Calculations on TaV2C [P63/mmc] with hybrid DFT (HSE06) yield an electronic DOS in a window of about ±0.2 eV centered on the Fermi energy of 0.708 states/eV per atom.
Calculations on InNiSn [F-43m] with DFT (PBEsol) yield a volume of 19 Å³/atom.